Calculated properties

compound; case; theory; remark; harmonic vibrational frequency of the O-H stretch [cm-1]; r(O–H) [Å]; net atomic charge of H from Bader analysis [e]
interstitial H in amorphous Sn-Zn-O with an Sn/Zn atomic ratio of 1/2; H in a hydroxyl, charge state q = -1, hydroxyl O attached to Sn at 2.04 Å and to Zn at 2.10 Å, next O 1.5 Å from this H; r2SCAN meta-GGA; "a learned potential made the glass; this method's wavenumbers just missed their lab check"; 2952; 0.998; 0.62